B3LYP gives KCu7P8N16 (I-4) (no spin) a heat of formation of -0.12 eV atom⁻¹.